DFT results

compound; space group; method; remark; energy of formation [eV per atom]; expt.
PtNiAl2; I-4m2; DFT (LDA); -; -0.79; -
CaAl2O4; P21/m; AM05; doubtful: it includes the strain energy of another functional's geometry; -3.08; CaAl2O4 (orthorhombic): formation enthalpy -2326 kJ/mol